* Zr$_4$BN$_2$ [#11], neutral nitrogen-site vacancy (V$_{\mathrm{N}}$), 28-atom simulation cell, with respect to the elemental phases: r2SCAN ΔE$_f$ 4.3 eV
* Ca$_3$Cu$_7$Zn$_2$ [#12], neutral copper-site vacancy (V$_{\mathrm{Cu}}$) (7-fold site), 36-atom simulation cell, with respect to the elemental phases: N12 (remark: doubtful: it includes the strain energy of another functional's geometry) ΔE$_f$ 1.0 eV